Calculated properties

PdTa<sub>2</sub>O<sub>6</sub> (space group P4<sub>2</sub>/mnm) was studied in DFT-r2SCAN, where its D<sub>calc</sub> equals 8.678 g/cc, its average nearest-neighbor distance ⟨d<sub>NN</sub>⟩ equals 2.002 angstrom, its unit-cell parameter a equals 4.811 angstrom, its cell parameter along the c axis equals 9.330 angstrom and its average nearest-neighbor distance at the 6-coordinate Pd site equals 2.209 angstrom.